Task: estimate the r²SCAN+rVV10 on rev-vdW-DF2 geometries result for an ordered monolayer of the phosphonic acid C11H25O3P (R-PO(OH)2 → RPO3H* + ½ H2, R = undecyl) on pristine Ni(111) (packing density 3.21 molecules/nm², 1 per supercell) (remark: not checked against measurements; uncertain by about 0.2 μB).
Answer: Δμ_spin of the ferromagnetic slab (coated − uncoated) 0.2 μB per molecule